r²SCAN+rVV10 on rev-vdW-DF2 geometries gives an ordered monolayer of the carboxylic acid C12H25NO2 (R-COOH → RCOO* + ½ H2, R = 11-aminoundecyl) on bare Ta(110) substrate (Γ = 4.35 molecules nm⁻², 1/cell) (remark: this kind of calculation missed its lab check; such changes were mostly too negative; a carboxylate has bent over, and binds through its carbon too) a work function change upon coating of -2.57 eV.
rev-vdW-DF2 gives an ordered monolayer of the amine C10H6F17N (R-NH2 → RNH2*, R = 1H,1H,2H,2H-perfluorodecyl) on bare tetragonal SrTiO3(001), TiO2-ended (1.65 molecules per nm², 1 per cell) (remark: this kind of calculation missed its lab check; such changes were mostly too negative) a work function shift relative to the uncoated surface, from the vacuum potential step in the absence of band bending of -1.05 eV.